{"formula": "Hf₂ZrNbS₈", "sg": "P3m1, trigonal", "case": "[11̄00] axis strained uniaxially by -0.8%", "xc": "rev-vdW-DF2", "density of states within about 0.4 eV of the Fermi energy [states/eV per atom]": 0.237, "total energy per atom referenced to zero strain [meV/atom]": 0.619, "uniaxial stress (tension positive) [GPa]": -1.090}
{"formula": "Au₂CoSn", "sg": "P4/mmm, tetragonal", "xc": "PBEsol", "frequency of the lowest Γ-point optical mode (negative values denote imaginary frequencies) [cm⁻¹]": 46.68}
{"formula": "MoMnNi2", "sg": "I4/mmm", "xc": "PBEsol", "volume per atom [Å³/atom]": 12}
{"formula": "NiAl3", "sg": "Pmmm", "case": "+1.6% biaxial strain in the (001) plane", "xc": "LDA", "remark": "doubtful", "total energy per atom referenced to zero strain [meV/atom]": 2.248}
{"formula": "Ca6Al2O", "sg": "Fm-3m", "xc": "HISS", "computed Eg [eV]": 0.0}
{"formula": "delafossite YCuO2", "sg": "R-3m", "xc": "MACE-MPA-0 (machine-learned potential)", "compression modulus [GPa]": 119}
{"formula": "Ti₂TaC", "sg": "P6₃/mmc, hexagonal", "xc": "MGGAC", "density of states within about 0.2 eV of the Fermi energy [states/eV per atom]": 0.820}
{"formula": "ordered Sr₀.₅Ca₀.₅NbO₃", "sg": "Pmn2₁, orthorhombic", "case": "[010] axis strained uniaxially by +2.25%", "xc": "WC", "density of states within about 0.4 eV of the Fermi energy [states/eV per atom]": 0.301}